Simulation summary

- Li₁₂Mo₅O₁₇ (space group P1̄): r2SCAN+U shifted to the HSE06 gap refractive index at long wavelengths 2.21, electronic permittivity 4.91, refractive index at 589 nm 2.24, birefringence at long wavelengths 0.148, birefringence at 589 nm 0.329, onset of direct absorption at 1 per μm 1.75 eV
- PbCmV₂O₈ (space group I4̄m2): hybrid DFT (HSE06) theoretical least direct gap 1.04 eV
- PdGeTe₃ (space group C2/m): r2SCAN+rVV10 shifted to the HSE06 gap refractive index at long wavelengths 3.71, electronic permittivity 13.8, refractive index at 589 nm 4.38, birefringence at long wavelengths 0.392, birefringence at 589 nm 1.959, onset of direct absorption at 1 per μm 1.07 eV
- SrZn₁₁Ga (space group C2/m): DFT (r2SCAN) mean Bader charge (Sr) 1.28 e, mean Bader charge (Zn) -0.09 e, mean Bader charge (Ga) -0.25 e